Calculated properties

rev-vdW-DF2 run on Zr in place of one Ti atom 0.4 Å below the Si/Ti-terminated TiSi(210) surface, axes b < c < a finished: height of Zr above the clean surface's top atoms = -0.22 Å, displacement of Zr from the lattice site = 0.21 Å, distance from Zr to the nearest Si = 2.60 Å, distance from Zr to the nearest Ti = 3.19 Å, Bader charge of Zr = 1.20 e, largest displacement of a host atom = 0.12 Å